Simulation summary

Calculations on the reaction [Si(C6H4O2)2(OH)2]²⁻ + C6H6O2 ⇌ [Si(C6H4O2)3]²⁻ + 2 H2O in aqueous solution (ligand, in any protonation state: catecholate) with PBE0-D3(BJ)/SMD//B3LYP-D4 with 12 explicit outer waters (remark: not checked against measurements, and ωB97M-V/SMD's mean absolute error on binding constants is 1.8 log units) yield a log_10 K (25 °C) of 9.9.